DFT-HSE06 run on beta-gallia in C2/m, point defect Zn_Ga, charge-state-specific ground-state geometry (remark: the supercell may bias an open shell's anisotropy; not checked against measurements) finished: transition level above the valence band top at a hydrostatic volume change of -1.5% (+1/0) = 0.652 eV, transition level above the valence band top at a hydrostatic volume change of +1.5% (+1/0) = 0.731 eV, transition level above the valence band top at -2% biaxial strain in the (001) plane (+1/0) = 0.505 eV, transition level above the valence band top at -1% strain under uniaxial stress along [100] (+1/0) = 0.605 eV, transition level above the valence band top at +1% strain under uniaxial stress along [100] (+1/0) = 0.781 eV